Tl2InPaSe4 (space group No. 10); r2SCAN+rVV10; number of 6s electrons per thallium atom in filled states: 1.9; occupied Tl 6s band centre relative to EF: -5.46 eV; number of 6p electrons per thallium atom in filled states: 0.9; number of 5s electrons per indium atom in filled states: 1.5; occupied In 5s band centre relative to EF: -3.95 eV; number of 5p electrons per indium atom in filled states: 1.3
Cu2MnPaO6 (space group P1); r2SCAN+U shifted to the HSE06 gap; energy at which direct absorption first reaches 1 per micrometre: 3.06 eV; computed offset of the absorption onset above the band gap: 0.10 eV; energy at which direct absorption first reaches 10 per micrometre: 3.10 eV; coefficient of direct absorption for 589 nm light: 0.00 per μm; limiting efficiency of a 0.5-micrometre-thick solar cell based on the direct absorption spectrum: 3.8 %
La2AuAs2O (space group No. 12); r2SCAN shifted to the HSE06 gap with spin–orbit coupling; n(589 nm) nearly ⊥ bc: 3.51; RI at 589 nm (along b): 4.00; n (λ = 589 nm, E at 10° to c): 4.20
Nb3CSe3 (space group P21/m); r2SCAN; density of states at the Fermi level: 0.34 per eV per atom
Sr2Mg3AgSn4 (space group No. 115); r2SCAN; real permittivity ε′ at 633 nm: 6.7; ε″(633 nm): 16
Y2SeS (space group No. 160); HSE06; computed bandgap energy: 0.00 eV
AgNiTe2 (space group No. 166); r2SCAN; spectral width of the indefinite-permittivity range: 0.00 eV; average interband dielectric loss factor ε″ over the 800–2500 nm band: 34
Ti4CuAlN2 (space group No. 187); r2SCAN; colour parameter L*: 75; a* value: -3; b* coordinate in CIELAB colour space: -2; chroma in the CIE L*a*b* colour space: 4